First-principles data

monoclinic La4AuBr5(010) slab (space group No. 12), 6.1 Å film | r2SCAN meta-GGA | surface energy γ 0.55 J/m^2